transition-state theory on HSE06-D3(BJ)//r2SCAN+rVV10 gives the etch step (*Ge)3GeCl + H(g) → (*Ge)2GeHCl + *Ge• (H• breaking the Ge-Ge back bond) on Ge(111), with one Cl on each top Ge atom (1.25 nm² cell) (remark: this method missed its lab check on barriers; semilocal DFT tends to lower or remove radicals' barriers; the saddle may be that of another motion) a log10 of the rate per empty site in s⁻¹ for gas-phase reactant at 1 Torr crossing the barrier at 25 °C of 1.8, a log10 of the rate per empty site in s⁻¹ for gas-phase reactant at 1 Torr crossing the barrier at 250 °C of 3.2 and a log10 of the rate per empty site in s⁻¹ for gas-phase reactant at 1 Torr crossing the barrier at 600 °C of 4.0.

transition-state theory on HSE06-D3(BJ)//r2SCAN+rVV10 predicts that the reaction Si-H* + HfCl4 → Si-HfCl3* + HCl (ligand exchange on a hydrogen-ended surface) on Si0.5Ge0.5(100)-(2×1), with one H on each dimer atom (1.22 nm² cell) (remark: not checked against measurements; one random arrangement of the alloy; the products lie above the transition state) has a base-10 logarithm of the per-site rate (s⁻¹, per free site) of barrier crossing from the gas at 1 Torr and 100 °C of -10.7, a base-10 logarithm of the per-site rate (s⁻¹, per free site) of barrier crossing from the gas at 1 Torr and 200 °C of -8.0, a base-10 logarithm of the per-site rate (s⁻¹, per free site) of barrier crossing from the gas at 1 Torr and 300 °C of -6.2, a base-10 logarithm of the per-site rate (s⁻¹, per free site) of barrier crossing from the gas at 1 Torr and 400 °C of -5.0, a log10 of the rate constant in s⁻¹ from the adsorbed state at 100 °C of -7.7 and a log10 of the rate constant in s⁻¹ from the adsorbed state at 200 °C of -3.3.

transition-state theory on rev-vdW-DF2//r2SCAN+rVV10 predicts that the reaction O-SiMe3* + HfCl4 → O-HfCl3* + SiMe3Cl (inhibitor's displacement; following O-H* + SiMe3(NMe2) → O-SiMe3* + HNMe2; the grafted Si is bonded to one O of the surface) on hydroxylated α-cristobalite SiO2(101) with 4.9 single silanols per nm² (surface cell area 1.63 nm²) (remark: not checked against measurements) has a base-10 logarithm of the per-site rate (s⁻¹, per free site) of barrier crossing from the gas at 1 Torr and 100 °C of -15.8, a base-10 logarithm of the per-site rate (s⁻¹, per free site) of barrier crossing from the gas at 1 Torr and 200 °C of -12.7, a base-10 logarithm of the per-site rate (s⁻¹, per free site) of barrier crossing from the gas at 1 Torr and 300 °C of -10.6, a base-10 logarithm of the per-site rate (s⁻¹, per free site) of barrier crossing from the gas at 1 Torr and 400 °C of -9.1, a log10 of the rate constant in s⁻¹ from the adsorbed state at 100 °C of -14.4 and a log10 of the rate constant in s⁻¹ from the adsorbed state at 200 °C of -9.0.

transition-state theory on HSE06-D3(BJ)//r2SCAN+rVV10 gives the ligand transfer F* + SiHCl(CH3)2 → Cl* + SiHF(CH3)2, which hands Cl to a top Zr atom (originally bonded to 6 F) on β-ZrF4(-111) (1.80 nm² cell) (remark: r2SCAN+rVV10 missed its lab check on barriers; the barrier may be largely the molecule's release from another site) a log10 of the rate per empty site in s⁻¹ for gas-phase reactant at 1 Torr crossing the barrier at 150 °C of -4.8, a log10 of the rate per empty site in s⁻¹ for gas-phase reactant at 1 Torr crossing the barrier at 250 °C of -3.8, a log10 of the rate per empty site in s⁻¹ for gas-phase reactant at 1 Torr crossing the barrier at 350 °C of -3.1, a log10 of the rate constant (s⁻¹) from the adsorbed state at 150 °C of 0.0, a log10 of the rate constant (s⁻¹) from the adsorbed state at 250 °C of 2.3 and a log10 of the rate constant (s⁻¹) from the adsorbed state at 350 °C of 3.9.

transition-state theory on ωB97M-V//r2SCAN+rVV10 gives the reaction SiCl2(g) + H* → SiHCl2* (insertion in a surface bond) at a surface Si atom on H-covered Si(111) (1.15 nm² cell) (remark: not checked against measurements) a base-10 logarithm of the per-site rate (s⁻¹, per free site) of barrier crossing from the gas at 1 Torr and 400 °C of -1.5, a base-10 logarithm of the per-site rate (s⁻¹, per free site) of barrier crossing from the gas at 1 Torr and 600 °C of -0.7, a base-10 logarithm of the per-site rate (s⁻¹, per free site) of barrier crossing from the gas at 1 Torr and 800 °C of -0.2, a base-10 logarithm of the per-site rate (s⁻¹, per free site) of barrier crossing from the gas at 1 Torr and 1000 °C of 0.1, a log10 of the rate constant in s⁻¹ from the adsorbed state at 400 °C of 7.6 and a log10 of the rate constant in s⁻¹ from the adsorbed state at 600 °C of 8.6.

transition-state theory on HSE06-D3(BJ)//r2SCAN+rVV10 gives the reaction Si2H6(g) → SiH3* + SiH3* (dissociative adsorption) at the two atoms of one dimer (bare Si and bare Si) on hydrogen-covered Si(001)-(2×1) surface, apart from the reaction site, with one tin atom directly underneath that site (surface cell area 2.36 nm²) (remark: r2SCAN+rVV10 missed its lab check on barriers) a base-10 logarithm of the per-site rate (s⁻¹, per free site) of barrier crossing from the gas at 1 Torr and 400 °C of 2.2, a base-10 logarithm of the per-site rate (s⁻¹, per free site) of barrier crossing from the gas at 1 Torr and 600 °C of 2.3, a base-10 logarithm of the per-site rate (s⁻¹, per free site) of barrier crossing from the gas at 1 Torr and 800 °C of 2.3, a base-10 logarithm of the per-site rate (s⁻¹, per free site) of barrier crossing from the gas at 1 Torr and 1000 °C of 2.4, a log10 of the rate constant in s⁻¹ from the adsorbed state at 400 °C of 8.4 and a log10 of the rate constant in s⁻¹ from the adsorbed state at 600 °C of 9.4.

transition-state theory on HSE06-D3(BJ)//r2SCAN+rVV10 gives the reaction PH3(g) → PH2* + H* (dissociative adsorption; PH2 goes to the Ga atom and H to the Ge atom) at the two atoms of one dimer (bare Ge and bare Ga) on clean Ge(001)-(2×1) (surface cell area 2.56 nm²) (remark: r2SCAN+rVV10 missed its lab check on barriers) a base-10 logarithm of the per-site rate (s⁻¹, per free site) of barrier crossing from the gas at 1 Torr and 300 °C of 0.8, a base-10 logarithm of the per-site rate (s⁻¹, per free site) of barrier crossing from the gas at 1 Torr and 400 °C of 1.0 and a base-10 logarithm of the per-site rate (s⁻¹, per free site) of barrier crossing from the gas at 1 Torr and 500 °C of 1.3.

transition-state theory on HSE06-D3(BJ)//r2SCAN+rVV10 predicts that the ligand transfer F* + SiHCl(CH3)2 → Cl* + SiHF(CH3)2, which hands Cl to a top Y atom (originally bonded to 8 F) on (010)-oriented YF3 surface (surface unit cell of 1.66 nm²) (remark: r2SCAN+rVV10 missed its lab check on barriers) has a log10 of the rate per empty site in s⁻¹ for gas-phase reactant at 1 Torr crossing the barrier at 150 °C of -2.1, a log10 of the rate per empty site in s⁻¹ for gas-phase reactant at 1 Torr crossing the barrier at 250 °C of -1.6, a log10 of the rate per empty site in s⁻¹ for gas-phase reactant at 1 Torr crossing the barrier at 350 °C of -1.3, a log10 of the rate constant (s⁻¹) from the adsorbed state at 150 °C of 2.9, a log10 of the rate constant (s⁻¹) from the adsorbed state at 250 °C of 4.7 and a log10 of the rate constant (s⁻¹) from the adsorbed state at 350 °C of 5.8.

transition-state theory on RPBE//r2SCAN+rVV10 predicts that the etch step (*N)2(*NH)Si(NH2) + SF4(g) → (*N)2(*NH)SiF + SF3(NH2)(g) (SF4 replacing NH2) on β-Si3N4(0001) terminated with 6.0 NH2/nm² and 6.0 NH/nm² (surface unit cell of 1.50 nm²) (remark: r2SCAN+rVV10 missed its lab check on barriers) has a log10 of the rate per empty site in s⁻¹ for gas-phase reactant at 1 Torr crossing the barrier at 25 °C of -30.1, a log10 of the rate per empty site in s⁻¹ for gas-phase reactant at 1 Torr crossing the barrier at 250 °C of -17.3 and a log10 of the rate per empty site in s⁻¹ for gas-phase reactant at 1 Torr crossing the barrier at 600 °C of -10.3.

transition-state theory on RPBE//r2SCAN+rVV10 predicts that the reaction H2S(g) → SH* + H* (dissociative adsorption) at two atoms of one trimer (bare As and bare As) on clean InAs(111)B(2×2) slab (surface cell area 1.92 nm²) (remark: r2SCAN+rVV10 missed its lab check on barriers) has a base-10 logarithm of the per-site rate (s⁻¹, per free site) of barrier crossing from the gas at 1 Torr and 400 °C of -9.0, a base-10 logarithm of the per-site rate (s⁻¹, per free site) of barrier crossing from the gas at 1 Torr and 550 °C of -6.8 and a base-10 logarithm of the per-site rate (s⁻¹, per free site) of barrier crossing from the gas at 1 Torr and 700 °C of -5.2.

transition-state theory on HSE06-D3(BJ)//r2SCAN+rVV10 gives the reaction PH3(g) → PH2* + H* (dissociative adsorption; PH2 goes to the Si atom and H to the C atom) at an atom of a step's edge and a top atom bonded to it (bare C and bare Si) on otherwise H-covered 4H-SiC(0001) with bilayer steps (2.62 nm² cell) (remark: r2SCAN+rVV10 missed its lab check on barriers) a base-10 logarithm of the per-site rate (s⁻¹, per free site) of barrier crossing from the gas at 1 Torr and 1100 °C of 4.5, a base-10 logarithm of the per-site rate (s⁻¹, per free site) of barrier crossing from the gas at 1 Torr and 1350 °C of 4.3, a base-10 logarithm of the per-site rate (s⁻¹, per free site) of barrier crossing from the gas at 1 Torr and 1600 °C of 4.2, a log10 of the rate constant in s⁻¹ from the adsorbed state at 1100 °C of 10.2, a log10 of the rate constant in s⁻¹ from the adsorbed state at 1350 °C of 10.5 and a log10 of the rate constant in s⁻¹ from the adsorbed state at 1600 °C of 10.8.

transition-state theory on rev-vdW-DF2//r2SCAN+rVV10 gives the reaction AsH3(g) → AsH2* + H* (dissociative adsorption; AsH2 goes to the Ga atom and H to the As atom) at a threefold atom at the trench's edge and the dimer atom that it bears (bare Ga and bare As) on clean GaAs(001)(2×4)-β2 (surface cell area 2.55 nm²) (remark: r2SCAN+rVV10 missed its lab check on barriers) a base-10 logarithm of the per-site rate (s⁻¹, per free site) of barrier crossing from the gas at 1 Torr and 400 °C of -1.4, a base-10 logarithm of the per-site rate (s⁻¹, per free site) of barrier crossing from the gas at 1 Torr and 550 °C of -0.6, a base-10 logarithm of the per-site rate (s⁻¹, per free site) of barrier crossing from the gas at 1 Torr and 700 °C of -0.1, a log10 of the rate constant in s⁻¹ from the adsorbed state at 400 °C of 5.3, a log10 of the rate constant in s⁻¹ from the adsorbed state at 550 °C of 6.5 and a log10 of the rate constant in s⁻¹ from the adsorbed state at 700 °C of 7.4.

transition-state theory on RPBE//r2SCAN+rVV10 predicts that the reaction AsH3(g) → AsH2* + H* (dissociative adsorption; AsH2 goes to the Si atom and H to the Ge atom) at the two atoms of one dimer (bare Si and bare Ge) on clean Si0.75Ge0.25(001)-(2×1) surface of a layer commensurate with the silicon lattice (−1.0% in-plane strain) (surface cell area 2.36 nm²) (remark: r2SCAN+rVV10 missed its lab check on barriers; one random arrangement of the alloy) has a base-10 logarithm of the per-site rate (s⁻¹, per free site) of barrier crossing from the gas at 1 Torr and 400 °C of -0.3, a base-10 logarithm of the per-site rate (s⁻¹, per free site) of barrier crossing from the gas at 1 Torr and 600 °C of 0.3, a base-10 logarithm of the per-site rate (s⁻¹, per free site) of barrier crossing from the gas at 1 Torr and 800 °C of 0.8, a base-10 logarithm of the per-site rate (s⁻¹, per free site) of barrier crossing from the gas at 1 Torr and 1000 °C of 1.1, a log10 of the rate constant in s⁻¹ from the adsorbed state at 400 °C of 7.9 and a log10 of the rate constant in s⁻¹ from the adsorbed state at 600 °C of 9.0.

transition-state theory on r2SCAN+rVV10 predicts that the reaction AsH3(g) → AsH2* + H* (dissociative adsorption; AsH2 goes to the Ga atom and H to the Si atom) at the two atoms of one dimer (bare Si and bare Ga) on clean Si(001)-(2×1) (surface cell area 2.36 nm²) (remark: this method missed its lab check on barriers; a lower path may exist) has a base-10 logarithm of the per-site rate (s⁻¹, per free site) of barrier crossing from the gas at 1 Torr and 400 °C of 2.7, a base-10 logarithm of the per-site rate (s⁻¹, per free site) of barrier crossing from the gas at 1 Torr and 600 °C of 2.9, a base-10 logarithm of the per-site rate (s⁻¹, per free site) of barrier crossing from the gas at 1 Torr and 800 °C of 3.0 and a base-10 logarithm of the per-site rate (s⁻¹, per free site) of barrier crossing from the gas at 1 Torr and 1000 °C of 3.1.

transition-state theory on RPBE//r2SCAN+rVV10 predicts that the reaction NH3(g) + CH3* → NH2* + CH4(g) (exchange with a surface group; the molecule's H atom bonds to the surface group's C atom, and the rest of the molecule stays on the surface) at a surface B atom next to Ga on GaN(0001) with H background coverage around the reaction site (3/4 ML H, with an H-terminated Ga neighbour, 1.05 nm² supercell) (remark: not checked against measurements) has a base-10 logarithm of the per-site rate (s⁻¹, per free site) of barrier crossing from the gas at 1 Torr and 700 °C of -1.1, a base-10 logarithm of the per-site rate (s⁻¹, per free site) of barrier crossing from the gas at 1 Torr and 900 °C of -0.4, a base-10 logarithm of the per-site rate (s⁻¹, per free site) of barrier crossing from the gas at 1 Torr and 1100 °C of 0.1, a log10 of the rate constant in s⁻¹ from the adsorbed state at 700 °C of 4.2, a log10 of the rate constant in s⁻¹ from the adsorbed state at 900 °C of 5.8 and a log10 of the rate constant in s⁻¹ from the adsorbed state at 1100 °C of 6.9.

transition-state theory on HSE06-D3(BJ)//r2SCAN+rVV10 gives the etch step *AlF + *NH + HCl(g) → *AlF-Cl + *NH-H (HCl splitting its H-Cl bond over AlF and NH) on AlN(10-10), with one F on each top Al and one H on each top N (0.93 nm² cell) (remark: not checked against measurements) a log10 reaction rate (s⁻¹ per free site, from gas, 1 Torr, 25 °C) of -29.2, a log10 reaction rate (s⁻¹ per free site, from gas, 1 Torr, 250 °C) of -15.9, a log10 reaction rate (s⁻¹ per free site, from gas, 1 Torr, 600 °C) of -8.7, a log10 of the rate constant in s⁻¹ for reaction from the adsorbed state at 25 °C of -26.5, a log10 of the rate constant in s⁻¹ for reaction from the adsorbed state at 250 °C of -10.4 and a log10 of the rate constant in s⁻¹ for reaction from the adsorbed state at 600 °C of -1.9.

transition-state theory on ωB97M-V//r2SCAN+rVV10 gives the reaction O-H* + InCp → O-In* + CpH (first ligand exchange) on hydroxylated beta-Ga2O3 (010) surface with 5.8 terminal and 5.8 bridging OH groups per square nanometre (surface cell area 1.37 nm²) (remark: r2SCAN+rVV10 missed its lab check on barriers) a base-10 logarithm of the per-site rate (s⁻¹, per free site) of barrier crossing from the gas at 1 Torr and 100 °C of 0.5, a base-10 logarithm of the per-site rate (s⁻¹, per free site) of barrier crossing from the gas at 1 Torr and 200 °C of 0.7, a base-10 logarithm of the per-site rate (s⁻¹, per free site) of barrier crossing from the gas at 1 Torr and 300 °C of 0.9, a base-10 logarithm of the per-site rate (s⁻¹, per free site) of barrier crossing from the gas at 1 Torr and 400 °C of 1.1, a log10 of the rate constant in s⁻¹ from the adsorbed state at 100 °C of 2.6 and a log10 of the rate constant in s⁻¹ from the adsorbed state at 200 °C of 4.7.

transition-state theory on RPBE//r2SCAN+rVV10 gives the reaction SiCl2(g) + H* → SiHCl2* (insertion in a surface bond) at a surface Si atom on hydrogen-passivated silicon (001) 2×1 surface with one buried P atom just under the reaction site (surface cell area 2.36 nm²) (remark: not checked against measurements; a barrierless path may exist; its electronic state is in doubt; other bonds change too) a base-10 logarithm of the per-site rate (s⁻¹, per free site) of barrier crossing from the gas at 1 Torr and 400 °C of 0.4, a base-10 logarithm of the per-site rate (s⁻¹, per free site) of barrier crossing from the gas at 1 Torr and 600 °C of 0.7, a base-10 logarithm of the per-site rate (s⁻¹, per free site) of barrier crossing from the gas at 1 Torr and 800 °C of 1.0 and a base-10 logarithm of the per-site rate (s⁻¹, per free site) of barrier crossing from the gas at 1 Torr and 1000 °C of 1.2.